First-principles data

| crystal | case | functional | remark | quadrupole coupling constant C_Q of ¹¹⁵In [MHz] | ηQ |
|---|---|---|---|---|---|
| melt-quenched amorphous InGaZnO4 (quench rate 270 K/ps) | In atom (bonded to 6 O; 3.39 Å from the defect) at interstitial H (charge -1; as a hydroxyl; nearest metals Zn at 2.6 Å, In at 2.6 Å, In at 2.7 Å, Ga at 3.0 Å and In at 3.4 Å) | r2SCAN meta-GGA | such values missed their lab check, which had only other elements; a learned potential made the glass; metals trap two of the electrons, and in HSE06 such forms are almost never as stable as charge +1 | -92 | 0.39 |